Q: What does HSE12s give for Mg2PtPd3 [Cmmm] (+0.75% biaxial strain in the (001) plane)?
A: The density of states within about 0.2 eV of the Fermi energy is 0.271 states/eV per atom, the ΔE vs. the undeformed cell is 0.222 meV/atom and the mean in-plane stress σ$_∥$ (positive = tensile) is 0.427 GPa.